First-principles data

Within PET-OMAD-S+D3(BJ) (machine-learned potential), the (100) surface of NaAg2Cl3 [I4/mmm] (5.8 Å film) is found to have a surface energy of 0.62 J/m².
Substitutional Bi on the Hf site in trigonal HfSnSe2Te2 [P-3m1] (substitution level 1/4) was studied in OFR2, where its density of states within about 0.4 eV of the Fermi level equals 0.241 states/eV per atom.